GFN1-xTB (tight binding) gives W7Mo in P-4m2 (-1% uniaxial strain along [110]) an energy relative to the unstrained cell of 0.820 meV/atom and a uniaxial stress, positive in tension of -1.386 GPa.
PET-OMat-S (machine-learned potential) gives Ni2PtCoSi4 in Pm (+2% (010) biaxial strain, out-of-plane dimension fixed) an energy relative to the unstrained cell of 11.68 meV/atom and a mean in-plane stress, positive in tension of 6.928 GPa.
GFN1-xTB (tight binding) gives ordered ZrW0.5Mo0.5S4 in P3m1 (uniaxially strained by -0.75% along [1-100]) (remark: doubtful: it relaxed to a cell whose proportions differ from the given one's by over 8%) an energy relative to the unstrained cell of 0.371 meV/atom and a uniaxial stress, positive in tension of -0.869 GPa.
SevenNet-l3i5 (machine-learned potential) gives Sn4Cu3Au in P2/m (uniaxially strained by +1.5% along [100]) an energy relative to the unstrained cell of 1.004 meV/atom and a uniaxial stress, positive in tension of 1.041 GPa.
PET-MAD-S 1.6 (machine-learned potential) gives Sn4Pt in Ccce (uniaxially strained by -1.5% along [001]) an energy relative to the unstrained cell of 1.507 meV/atom and a uniaxial stress, positive in tension of -1.279 GPa.
MACE-MPA-0 (machine-learned potential) gives Li6S2HI in C2 ((001)-plane biaxial strain: +1.5%) an energy relative to the unstrained cell of 1.307 meV/atom and a mean in-plane stress, positive in tension of 0.751 GPa.
PBEsol gives Sn4Ge3C in P-43m (uniaxially strained by +1.2% along [111]) an energy relative to the unstrained cell of 0.991 meV/atom and a uniaxial stress, positive in tension of 1.188 GPa.
MACE-MPA-0 (machine-learned potential) predicts that Cu2Au3Pd2Si3 in P2/m (+1.6% axial strain along [010] at fixed cross-section) has an energy relative to the unstrained cell of 1.740 meV/atom and a uniaxial stress, positive in tension of 2.119 GPa.